{"formula": "sapphire (aluminium oxide)", "case": "Cuᵢ–Ca_Al, charge -1, spin 1/2, about C3 symmetry, nucleus: Al with 3 O at 1.78 Å and 1 Cu at 2.14 Å, with the most spin", "xc": "r2SCAN on HSE06 geometries", "remark": "this charge is never the stable one; the isotropic part lacks core polarization", "²⁷Al Fermi contact coupling A_iso [MHz]": 1079, "²⁷Al anisotropic hyperfine constant b (A∥ = a + 2b) [MHz]": 34.1}
{"formula": "wurtzite AlN", "sg": "P63mc", "case": "Sc on Al's site next to a vacancy of N, charge -1, spin 1, about Cs symmetry, nucleus: Al with 3 N at 1.92 to 1.94 Å, 2.87 Å from the atom with the most spin, mean of 2 alike", "xc": "DD-PBE0 on HSE06 geometries", "remark": "the isotropic part lacks core polarization", "²⁷Al Fermi contact coupling A_iso [MHz]": 131, "²⁷Al anisotropic hyperfine constant b (A∥ = a + 2b) [MHz]": 8.91}